Computed values

BEEF-vdW on rev-vdW-DF2 geometries predicts that an ordered monolayer of the carboxylic acid C11H5F17O2 (R-COOH → RCOO* + ½ H2, R = 1H,1H,2H,2H-perfluorodecyl) on clean Cu(111) (remark: not checked against measurements; a small difference, which magnifies errors) has a ΔE_rxn per additional molecule for a coverage change from 2.60 to 3.04 nm⁻² (exothermic if negative) of -2.4 eV and a ΔE_rxn per additional molecule for a coverage change from 3.04 to 3.64 nm⁻² (exothermic if negative) of -1.3 eV.

HSE06-D3(BJ)//r2SCAN+rVV10 gives an inhibitor layer of (dimethylamino)trimethylsilane (bound by SiMe3(NMe2) + H* → SiC3H9* + C2H7N) on a-InGaZnO4 (6.9 OH/nm²) (in-plane cell area 1.16 nm²) (remark: r2SCAN+rVV10 missed its lab check on layers' densities and losses; one patch of a glass that a learned potential made; the slab has a lower form) a ΔE per molecule added, θ = 0 → 0.9 nm⁻² of -1.12 eV, a ΔE per molecule added, θ = 0.9 → 1.7 nm⁻² of -1.06 eV, a ΔE per molecule added, θ = 1.7 → 2.6 nm⁻² of -1.09 eV, a ΔE per molecule added, θ = 2.6 → 3.4 nm⁻² of -0.62 eV and a ΔE per molecule added, θ = 3.4 → 4.3 nm⁻² of 0.69 eV.

optB88-vdW//r2SCAN+rVV10 gives an inhibitor layer of butanethiol (bound by BuSH → C4H9S* + ½ H2) on (2×1)-O/Mo(110) with 1/2 ML of O at 3-fold sites (in-plane cell area 1.82 nm²) (remark: r2SCAN+rVV10 missed its lab check on layers' densities and losses) a ΔE per molecule added, θ = 0 → 0.6 nm⁻² of -2.07 eV, a ΔE per molecule added, θ = 0.6 → 1.1 nm⁻² of -2.05 eV, a ΔE per molecule added, θ = 1.1 → 1.7 nm⁻² of -2.00 eV, a ΔE per molecule added, θ = 1.7 → 2.2 nm⁻² of -2.01 eV, a ΔE per molecule added, θ = 2.2 → 2.8 nm⁻² of -2.12 eV and a ΔE per molecule added, θ = 2.8 → 3.3 nm⁻² of -1.84 eV.

HSE06-D3(BJ)//r2SCAN+rVV10 gives an inhibitor layer of (dimethylamino)trimethylsilane (bound by SiMe3(NMe2) + F* → C2H6N* + SiC3H9F) on amorphous HfO2 with 6.7 F per nm² (1.19 nm² cell) (remark: r2SCAN+rVV10 missed its lab check on layers' densities and losses; one patch of a glass that a learned potential made; the slab has a lower form; this layer may not form) a ΔE per molecule added, θ = 0 → 0.8 nm⁻² of -0.45 eV and a ΔE per molecule added, θ = 0.8 → 1.7 nm⁻² of -0.14 eV.